Within r2SCAN+U with independent particles and r2SCAN+U's gap, SrNi4O8 [R-3m] is found to have an electronic permittivity by independent particles of 7.38, an absorption coefficient at 589 nm of 19.95 per μm and a limiting solar efficiency of a film 30 nm thick of 3.5 %.
Within r2SCAN+U with independent particles and r2SCAN+U's gap, Cu4O3 [#141] is found to have an electronic permittivity by independent particles of 6.86, an absorption coefficient at 589 nm of 22.17 per μm and a limiting solar efficiency of a film 50 nm thick of 14.5 %.
Al2V4O9 [#165] was studied in r2SCAN with independent particles and HSE06's gap, where its electronic permittivity by independent particles equals 6.25, its limiting solar efficiency of a film 30 nm thick equals 12.92 % and its absorption coefficient at 589 nm equals 0.00 per μm.
Ca2Cu3O5 [#65] was studied in r2SCAN+U with independent particles and r2SCAN+U's gap, where its electronic permittivity by independent particles equals 6.35, its absorption coefficient at 589 nm equals 30.05 per μm and its limiting solar efficiency of a film 30 nm thick equals 12.7 %.